* Y2AgIn2 (Amm2): DFT (r2SCAN) reflectance dip wavelength 470 nm, dip reflectivity R$_{dip}$ 44 %
* Sc4Ir3Al (P4/mmm): DFT (r2SCAN) reflectance dip wavelength 460 nm, dip reflectivity R$_{dip}$ 31 %